DFT results

When gaseous Rh(iPr-amd)(C2H4)⁻ (doublet, anion of: (N,N'-diisopropylacetamidinato)(ethylene)rhodium) is calculated with ωB97X-D3(BJ), the zero-point vibrational energy (ZPVE) is 8.049 eV.
When gaseous SiCl3(hfac) (name: trichloro(hexafluoroacetylacetonato)silane) is calculated with ωB97X-D3(BJ), the zero-point vibrational energy (ZPVE) is 2.019 eV.
When gaseous Y(NMe2)3⁺ (doublet, cation of: tris(dimethylamido)yttrium) is calculated with ωB97X-D3(BJ), the zero-point vibrational energy (ZPVE) is 6.614 eV.
When gaseous Cr(CO)5(PF3)⁻ (doublet, anion of: pentacarbonyl(trifluorophosphine)chromium) is calculated with ωB97X-D3(BJ), the zero-point vibrational energy (ZPVE) is 1.409 eV.
We ran ωB97X-D3(BJ) on gaseous Ga(OH)(Me-amd)2⁻ (doublet, rearranged, anion of: bis(N,N'-dimethylacetamidinato)(hydroxo)gallium) (remark: the ion is at best metastable) and found that its zero-point vibrational energy (ZPVE) is 7.551 eV.
When gaseous Ge(NH2)(dmamp)⁺ (doublet, cation of: amido(1-dimethylamino-2-methyl-2-propoxo)germanium) is calculated with ωB97X-D3(BJ), the zero-point vibrational energy (ZPVE) is 6.243 eV.
We ran ωB97X-D3(BJ) on gaseous RuH(iPr-amd)(CO)2 (name: dicarbonyl(N,N'-diisopropylacetamidinato)hydridoruthenium) and found that its zero-point vibrational energy (ZPVE) is 7.435 eV.
When gaseous Cr(CO)4(NH3)⁺ (quartet, cation of: amminetetracarbonylchromium) is calculated with ωB97X-D3(BJ) (remark: a ground state's spin is unsure), the zero-point vibrational energy (ZPVE) is 1.902 eV.
We ran ωB97X-D3(BJ) on gaseous Fe(C6H6)(C4H6)⁺ (doublet, cation of: (benzene)(butadiene)iron) and found that its zero-point vibrational energy (ZPVE) is 5.280 eV.
We ran ωB97X-D3(BJ) on gaseous PtMe3(NH2) (name: amidotrimethylplatinum) and found that its zero-point vibrational energy (ZPVE) is 3.721 eV.
When gaseous LaCl2(OSiMe3) (name: dichloro(trimethylsiloxo)lanthanum) is calculated with ωB97X-D3(BJ), the zero-point vibrational energy (ZPVE) is 3.189 eV.
When gaseous SbCl3(py)⁻ (doublet, in loosely held pieces, anion of: trichloro(pyridine)antimony) is calculated with ωB97X-D3(BJ), the zero-point vibrational energy (ZPVE) is 2.523 eV.